First-principles data

HSE06 run on zinc-blende Si0.5Ge0.5, V(Si)–B(Ge), an ordered alloy, charge 0, spin 1/2, about Cs symmetry, nucleus: Si with 4 Ge at 2.40 to 2.41 Å, 2.4 Å from the atom with the most spin, mean of 2 alike finished: net spin on the atom (in its Voronoi cell) = 0.044 electrons, net s spin on the atom (in its PAW sphere) = 0.001 electrons, net p spin on the atom (in its PAW sphere) = 0.009 electrons, net d spin on the atom (in its PAW sphere) = 0.004 electrons
r2SCAN on HSE06 geometries run on ZB GaAs, F(As) defect, charge +1, spin 1/2, about Cs symmetry, nucleus: Ga with 3 As at 2.40 to 2.42 Å, 4.21 Å from the atom with the most spin (remark: this charge is never the stable one) finished: net spin on the atom (in its Voronoi cell) = 0.077 electrons
r2SCAN on HSE06 geometries run on MgO (Fm-3m), C on O's site, charge +2, spin 1, about C2v symmetry, nucleus: C with 1 O at 1.39 Å and 4 Mg at 2.10 to 2.30 Å, part of the defect and with the most spin (remark: this charge is never the stable one) finished: net spin on the atom (in its Voronoi cell) = 1.322 electrons
PBEsol on HSE06 geometries run on m-HfO2, Mo(i) defect, charge -3, spin 1/2, about C1 symmetry, nucleus: Hf with 7 O at 2.06 to 2.34 Å and 1 Mo at 2.73 Å, 2.73 Å from the atom with the most spin (remark: this charge is never the stable one) finished: net spin on the atom (in its Voronoi cell) = 0.044 electrons
HSE06 run on beta-Si3N4, Mg(Si) defect, charge -1, spin 1/2, about Cs symmetry, nucleus: Si with 4 N at 1.73 to 1.74 Å, 3.34 Å from the atom with the most spin, mean of 4 alike finished: net spin on the atom (in its Voronoi cell) = 0.000 electrons, net d spin on the atom (in its PAW sphere) = 0.001 electrons
HSE06 run on diamond cubic Si, Mg(Si) defect, charge -1, spin 1/2, about C3v symmetry, nucleus: Si with 4 Si at 2.34 to 2.36 Å, 6.17 Å from the atom with the most spin, mean of 3 alike finished: net spin on the atom (in its Voronoi cell) = 0.017 electrons, net s spin on the atom (in its PAW sphere) = 0.001 electrons, net p spin on the atom (in its PAW sphere) = 0.007 electrons, net d spin on the atom (in its PAW sphere) = 0.001 electrons
PBEsol on HSE06 geometries run on α-quartz SiO2, O(i)–P(Si), charge 0, spin 1/2, about C2 symmetry, nucleus: Si with 4 O at 1.61 to 1.62 Å, 3.2 Å from the atom with the most spin, mean of 2 alike finished: net spin on the atom (in its Voronoi cell) = 0.001 electrons
HSE06 run on Si2N2O (Cmc2_1), H(i)–N(O), charge -1, spin 1/2, about Cs symmetry, nucleus: Si with 1 O at 1.63 Å and 3 N at 1.71 to 1.73 Å, 3.02 Å from the atom with the most spin, mean of 2 alike (remark: this charge is never the stable one) finished: net spin on the atom (in its Voronoi cell) = 0.015 electrons, net s spin on the atom (in its PAW sphere) = 0.005 electrons, net p spin on the atom (in its PAW sphere) = 0.006 electrons, net d spin on the atom (in its PAW sphere) = 0.001 electrons
PBEsol on HSE06 geometries run on 4H-SiC, W(i) defect, 4H polytype, charge +3, spin 1/2, about Cs symmetry, nucleus: Si with 3 C at 1.75 to 1.91 Å and 1 W at 2.25 Å, 2.25 Å from the atom with the most spin finished: net spin on the atom (in its Voronoi cell) = -0.002 electrons
HSE06 run on alpha-GaN, Mn(Ga) defect, charge -1, spin 5/2, about C3v symmetry, nucleus: Mn with 4 N at 2.07 to 2.08 Å, part of the defect and with the most spin finished: net spin on the atom (in its Voronoi cell) = 4.565 electrons, net s spin on the atom (in its PAW sphere) = 0.028 electrons, net p spin on the atom (in its PAW sphere) = 0.072 electrons, net d spin on the atom (in its PAW sphere) = 4.302 electrons
PBEsol on HSE06 geometries run on rutile SnO2, V(Sn)–V(O), charge -1, spin 1/2, about C1 symmetry, nucleus: Sn with 6 O at 1.93 to 2.13 Å, 2.09 Å from the atom with the most spin finished: net spin on the atom (in its Voronoi cell) = -0.006 electrons
PBEsol on HSE06 geometries run on InGaZnO4 (P2/m), V(Ga)–Al(Ga), Ga and Zn ordered in rows, charge -2, spin 1/2, about Cs symmetry, nucleus: Zn with 5 O at 1.99 to 2.08 Å, 2.08 Å from the atom with the most spin, mean of 2 alike finished: net spin on the atom (in its Voronoi cell) = 0.005 electrons
HSE06 run on wurtzite AlN (P63mc), Si on N's site, charge +1, spin 1, about Cs symmetry, nucleus: Si with 4 Al at 2.26 to 2.41 Å, part of the defect and with the most spin finished: net spin on the atom (in its Voronoi cell) = 0.958 electrons, net s spin on the atom (in its PAW sphere) = 0.012 electrons, net p spin on the atom (in its PAW sphere) = 0.446 electrons, net d spin on the atom (in its PAW sphere) = 0.008 electrons
DD-PBE0 on HSE06 geometries run on rutile (TiO2), Fe(Ti) defect, charge +2, spin 2, about Cs symmetry, nucleus: Ti with 6 O at 1.86 to 2.08 Å, 2.98 Å from the atom with the most spin finished: net spin on the atom (in its Voronoi cell) = -0.004 electrons
HSE06 run on diamond-cubic Ge, O(i)–V(Ge), at the measured lattice, charge -1, spin 1/2, about Cs symmetry, nucleus: Ge with 4 Ge at 2.45 to 2.49 Å, 7.51 Å from the atom with the most spin (remark: probably depends on the cell's size; sensitive to the k-mesh) finished: net spin on the atom (in its Voronoi cell) = 0.027 electrons, net s spin on the atom (in its PAW sphere) = 0.005 electrons, net p spin on the atom (in its PAW sphere) = 0.009 electrons, net d spin on the atom (in its PAW sphere) = 0.001 electrons
DD-PBE0 on HSE06 geometries run on monoclinic ZrO2 (P2_1/c), Zr(i) defect, charge +1, spin 1/2, about C1 symmetry, nucleus: Zr with 7 O at 2.05 to 2.28 Å, 5.32 Å from the atom with the most spin finished: net spin on the atom (in its Voronoi cell) = 0.005 electrons
HSE06 run on zircon-type HfSiO4, B(Si) defect, charge +1, spin 1, about C2v symmetry, nucleus: Si with 4 O at 1.62 to 1.63 Å, 3.53 Å from the atom with the most spin, mean of 2 alike (remark: a lower, rearranged state exists) finished: net spin on the atom (in its Voronoi cell) = -0.001 electrons
PBEsol on HSE06 geometries run on B4 ZnO, Mn(Zn) defect, charge +2, spin 3/2, about Cs symmetry, nucleus: Mn with 4 O at 1.77 to 1.82 Å, part of the defect and with the most spin finished: net spin on the atom (in its Voronoi cell) = 2.622 electrons
r2SCAN on HSE06 geometries run on diamond (C), Al(C) defect, charge +1, spin 1, about C3v symmetry, nucleus: C with 3 C at 1.49 to 1.50 Å and 1 Al at 1.81 Å, with the most spin, mean of 3 alike (remark: probably depends on the cell's size) finished: net spin on the atom (in its Voronoi cell) = 0.192 electrons